Calculated properties

Formula, Space group, Theory, Bulk modulus [GPa]
Ni2Pd4AgBi, P4/mmm, DFT-PBEsol, 167